Computed values

Crystal	System	Theory	Remark	Initial-state O 1s core-level binding energy shift relative to the O average in the defect-free film [eV]	O 1s BE shift (initial state only, same atom, defective minus pristine) [eV]
In-Ga-Zn oxide (amorphous, 4:1:1 metal atomic ratio)	O atom (of a hydroxyl; neighbours Ga at 2.05 Å (which has 6 O), In at 2.26 Å (5 O), In at 2.34 Å (6 O); H at 0.991 Å; 0.99 Å from the defect) at interstitial H (charge +1; as a hydroxyl; nearest metals Ga at 2.7 Å, In at 2.7 Å, In at 2.8 Å, In at 2.9 Å and In at 3.0 Å)	DFT-r2SCAN	not checked against measurements; a learned potential made the glass; includes a lasting rearrangement of the glass; without the cell's charged background, about 0.2 eV higher per unit of positive charge; with the core hole its sign may differ	1.12	1.22
amorphous Ga-Zn oxide (Ga:Zn = 2:1)	O atom (bonded to 3 Ga; 2.65 Å from the defect) at interstitial H (charge -1; as H on metal; nearest metals Ga at 1.6 Å, Ga at 2.0 Å, Ga at 2.5 Å, Ga at 3.1 Å and Zn at 3.4 Å)	DFT-r2SCAN	not checked against measurements; a learned potential made the glass; usually not the lowest form at this charge; without the cell's charged background, about 0.2 eV higher per unit of positive charge; with the core hole its sign may differ	0.66	0.00
amorphous In-Zn mixed oxide with a molar In-to-Zn ratio of 1:2	O atom (bonded to 4 Zn; 3.85 Å from the defect) at two interstitial H from a split H2 (charge 0; as one H on metal and a hydroxyl; the metals nearest to either H are Zn at 1.6 Å, Zn at 2.4 Å, Zn at 2.4 Å, Zn at 2.5 Å and In at 2.6 Å)	DFT-r2SCAN	not checked against measurements; a learned potential made the glass; with the core hole its sign may differ	-0.17	0.03
In-Ga-Zn oxide (amorphous, 2:3:1 metal atomic ratio)	O atom (bonded to 1 In and 2 Ga; 3.74 Å from the defect) at interstitial H (charge -1; as H on metal; nearest metals In at 2.0 Å, In at 2.0 Å, Ga at 2.6 Å, Zn at 3.2 Å and In at 3.3 Å)	DFT-r2SCAN	not checked against measurements; a learned potential made the glass; usually not the lowest form at this charge; without the cell's charged background, about 0.2 eV higher per unit of positive charge; with the core hole its sign may differ	0.47	0.20
In-Ga-Zn oxide (amorphous, 1:2:1 metal atomic ratio)	O atom (neighbours Ga at 1.81 Å (which has 4 O), Zn at 1.87 Å (3 O), In at 2.08 Å (5 O); 2.71 Å from the defect) at an O vacancy (charge 0; the missing O was bonded to 1 In, 1 Ga and 1 Zn; nearest metals Ga at 1.7 Å, In at 1.8 Å, Zn at 1.9 Å, Ga at 3.7 Å and In at 4.0 Å)	DFT-r2SCAN	not checked against measurements; a learned potential made the glass; with the core hole its sign may differ	-0.27	0.29
amorphous In2O3	O atom (bonded to 4 In; 3.27 Å from the defect) at interstitial H (charge -1; as a hydroxyl; nearest metals In at 2.6 Å, In at 2.7 Å, In at 2.7 Å, In at 2.9 Å and In at 2.9 Å)	DFT-r2SCAN	not checked against measurements; a learned potential made the glass; metals trap two of the electrons, and in HSE06 such forms are almost never as stable as charge +1; includes a lasting rearrangement of the glass; without the cell's charged background, about 0.2 eV higher per unit of positive charge; with the core hole its sign may differ	-0.01	0.07
In-Ga-Zn oxide (amorphous, 3:2:1 metal atomic ratio)	O atom (bonded to 3 In and 1 Ga; 2.65 Å from the defect) at interstitial H (charge +1; as a hydroxyl; nearest metals Ga at 2.4 Å, In at 2.5 Å, In at 2.8 Å, In at 2.9 Å and In at 3.0 Å)	DFT-r2SCAN	not checked against measurements; a learned potential made the glass; without the cell's charged background, about 0.2 eV higher per unit of positive charge; with the core hole its sign may differ	-0.04	0.08
In-Ga-Zn oxide (amorphous, 2:1:3 metal atomic ratio)	O atom (of a hydroxyl; neighbours Zn at 2.06 Å (which has 4 O), In at 2.08 Å (5 O), Zn at 2.14 Å (5 O); H at 1.037 Å; 1.04 Å from the defect) at interstitial H (charge +1; as a hydroxyl; nearest metals In at 2.4 Å, Zn at 2.4 Å, Zn at 2.5 Å, Zn at 2.6 Å and Zn at 2.7 Å)	DFT-r2SCAN	not checked against measurements; a learned potential made the glass; without the cell's charged background, about 0.2 eV higher per unit of positive charge; with the core hole its sign may differ	0.57	0.83
In-Ga-Zn oxide (amorphous, 5:1:6 metal atomic ratio)	O atom (bonded to 2 In and 2 Ga; 3.56 Å from the defect) at an O vacancy (charge 0; the missing O was bonded to 3 In; nearest metals In at 1.5 Å, In at 2.2 Å, In at 2.6 Å, In at 3.5 Å and Zn at 3.5 Å)	DFT-r2SCAN	not checked against measurements; a learned potential made the glass; includes a lasting rearrangement of the glass; with the core hole its sign may differ	0.79	-0.14
amorphous In-Zn oxide (In:Zn = 1:3)	O atom (bonded to 2 In and 2 Zn; 3.10 Å from the defect) at interstitial H (charge +1; as a hydroxyl; nearest metals Zn at 2.3 Å, Zn at 2.5 Å, In at 2.8 Å, In at 2.8 Å and In at 3.0 Å)	DFT-r2SCAN	not checked against measurements; a learned potential made the glass; includes a lasting rearrangement of the glass; without the cell's charged background, about 0.2 eV higher per unit of positive charge; with the core hole its sign may differ	0.28	0.15
amorphous In-Zn mixed oxide with a molar In-to-Zn ratio of 1:5	O atom (bonded to 1 In and 3 Zn; 3.21 Å from the defect) at interstitial H (charge -1; as a hydroxyl; nearest metals Zn at 2.5 Å, Zn at 2.5 Å, Zn at 2.5 Å, Zn at 2.6 Å and Zn at 3.1 Å)	DFT-r2SCAN	not checked against measurements; a learned potential made the glass; it may ionize in a larger cell; metals trap two of the electrons, and in HSE06 such forms are almost never as stable as charge +1; without the cell's charged background, about 0.2 eV higher per unit of positive charge; with the core hole its sign may differ	0.55	0.10
amorphous InGaZnO4 (cooled at 3 K/ps)	O atom (bonded to 2 Ga and 2 Zn; 3.84 Å from the defect) at interstitial H (charge -1; as a hydroxyl; nearest metals Ga at 2.3 Å, Zn at 2.4 Å, Zn at 2.5 Å, Zn at 2.6 Å and In at 2.6 Å)	DFT-r2SCAN	not checked against measurements; a learned potential made the glass; it may ionize in a larger cell; metals trap two of the electrons, and in HSE06 such forms are almost never as stable as charge +1; without the cell's charged background, about 0.2 eV higher per unit of positive charge; with the core hole its sign may differ	0.52	0.49
amorphous Ga-Zn mixed oxide with a molar Ga-to-Zn ratio of 5:1	O atom (bonded to 3 Ga; 2.74 Å from the defect) at an O vacancy (charge +2; the missing O was bonded to 3 Ga; nearest metals Ga at 2.0 Å, Ga at 2.1 Å, Ga at 2.7 Å, Ga at 2.7 Å and Zn at 3.2 Å)	DFT-r2SCAN	not checked against measurements; a learned potential made the glass; without the cell's charged background, about 0.2 eV higher per unit of positive charge; with the core hole its sign may differ	0.11	0.21
amorphous In-Ga mixed oxide with a molar In-to-Ga ratio of 2:1	O atom (bonded to 4 In; 2.36 Å from the defect) at an O vacancy (charge 0; the missing O was bonded to 3 In; nearest metals In at 1.7 Å, In at 2.0 Å, In at 2.2 Å, In at 3.2 Å and In at 3.3 Å)	DFT-r2SCAN	not checked against measurements; a learned potential made the glass; with the core hole its sign may differ	0.50	0.50
amorphous In-Ga-Zn oxide (In:Ga:Zn = 1:3:6)	O atom (bonded to 3 Zn; 3.14 Å from the defect) at an O vacancy (charge +2; the missing O was bonded to 1 Ga and 3 Zn; nearest metals Zn at 2.0 Å, Zn at 2.5 Å, Zn at 2.8 Å, Zn at 2.8 Å and Ga at 3.0 Å)	DFT-r2SCAN	not checked against measurements; a learned potential made the glass; includes a lasting rearrangement of the glass; without the cell's charged background, about 0.2 eV higher per unit of positive charge; with the core hole its sign may differ	0.10	0.27
amorphous In-Ga-Zn oxide (In:Ga:Zn = 3:1:2)	O atom (bonded to 3 In; to 3 In and 1 Zn without the defect; 2.70 Å from the defect) at an O vacancy holding two H (charge +2; as one H on metal and a hydroxyl; the missing O was bonded to 4 In; nearest metals In at 2.1 Å, In at 2.3 Å, In at 2.3 Å, In at 2.6 Å and Ga at 3.5 Å)	DFT-r2SCAN	not checked against measurements; a learned potential made the glass; without the cell's charged background, about 0.2 eV higher per unit of positive charge; with the core hole its sign may differ	-0.48	-0.33
amorphous In-Ga mixed oxide with a molar In-to-Ga ratio of 3:1	O atom (bonded to 3 In and 1 Ga; 3.12 Å from the defect) at interstitial H (charge +1; as a hydroxyl; nearest metals In at 2.5 Å, In at 2.7 Å, In at 2.9 Å, In at 3.0 Å and In at 3.1 Å)	DFT-r2SCAN	not checked against measurements; a learned potential made the glass; without the cell's charged background, about 0.2 eV higher per unit of positive charge; with the core hole its sign may differ	0.54	0.17
In-Ga-Zn oxide (amorphous, 1:3:2 metal atomic ratio)	O atom (bonded to 1 In and 2 Zn; 2.88 Å from the defect) at interstitial H (charge +1; as a hydroxyl; nearest metals Ga at 2.4 Å, Zn at 2.6 Å, Ga at 2.7 Å, Ga at 2.9 Å and Zn at 3.0 Å)	DFT-r2SCAN	not checked against measurements; a learned potential made the glass; without the cell's charged background, about 0.2 eV higher per unit of positive charge; with the core hole its sign may differ	-0.47	0.24
amorphous In-Ga mixed oxide with a molar In-to-Ga ratio of 1:1	O atom (bonded to 3 In; 3.28 Å from the defect) at an O vacancy (charge 0; the missing O was bonded to 3 In and 1 Ga; nearest metals Ga at 1.6 Å, In at 2.1 Å, In at 2.3 Å, In at 2.6 Å and In at 3.2 Å)	DFT-r2SCAN	not checked against measurements; a learned potential made the glass; with the core hole its sign may differ	-0.31	0.14
amorphous Ga-Zn oxide (Ga:Zn = 1:5)	O atom (bonded to 2 Ga and 1 Zn; 2.96 Å from the defect) at an O vacancy with one H 2.8 Å away (charge -1; as H on metal; the missing O was bonded to 1 Ga and 2 Zn; the metals nearest to the vacant site are Zn at 1.5 Å, Ga at 1.6 Å, Zn at 1.9 Å, Zn at 3.2 Å and Zn at 3.5 Å)	DFT-r2SCAN	not checked against measurements; a learned potential made the glass; metals trap two of the electrons, and in HSE06 such forms are almost never as stable as charge +1; without the cell's charged background, about 0.2 eV higher per unit of positive charge; with the core hole its sign may differ	0.17	0.04
amorphous In-Ga mixed oxide with a molar In-to-Ga ratio of 1:2	O atom (bonded to 1 In and 3 Ga; 3.89 Å from the defect) at interstitial H (charge +1; as a hydroxyl; nearest metals Ga at 2.3 Å, Ga at 2.4 Å, In at 2.8 Å, Ga at 3.0 Å and Ga at 3.0 Å)	DFT-r2SCAN	not checked against measurements; a learned potential made the glass; without the cell's charged background, about 0.2 eV higher per unit of positive charge; with the core hole its sign may differ	0.32	0.15
amorphous In-Ga mixed oxide with a molar In-to-Ga ratio of 1:5	O atom (bonded to 2 In and 1 Ga; 3.59 Å from the defect) at an O vacancy holding one H (charge -1; as H on metal; the missing O was bonded to 1 In and 2 Ga; nearest metals In at 1.8 Å, Ga at 2.0 Å, Ga at 2.2 Å, Ga at 3.3 Å and Ga at 3.5 Å)	DFT-r2SCAN	not checked against measurements; a learned potential made the glass; metals trap two of the electrons, and in HSE06 such forms are almost never as stable as charge +1; without the cell's charged background, about 0.2 eV higher per unit of positive charge; with the core hole its sign may differ	-0.43	0.03
amorphous Ga-Zn mixed oxide with a molar Ga-to-Zn ratio of 1:2	O atom (bonded to 4 Zn; 3.43 Å from the defect) at interstitial H (charge +1; as a hydroxyl; nearest metals Ga at 2.5 Å, Zn at 2.6 Å, Zn at 2.7 Å, Ga at 2.8 Å and Zn at 3.0 Å)	DFT-r2SCAN	not checked against measurements; a learned potential made the glass; includes a lasting rearrangement of the glass; without the cell's charged background, about 0.2 eV higher per unit of positive charge; with the core hole its sign may differ	0.17	0.10
In-Ga-Zn oxide (amorphous, 2:1:1 metal atomic ratio)	O atom (bonded to 2 In, 1 Ga and 1 Zn; 3.35 Å from the defect) at an O vacancy holding two H (charge 0; as two H on metals; the missing O was bonded to 3 In; nearest metals In at 1.9 Å, In at 2.1 Å, In at 2.3 Å, In at 3.1 Å and Ga at 3.4 Å)	DFT-r2SCAN	not checked against measurements; a learned potential made the glass; with the core hole its sign may differ	0.16	0.33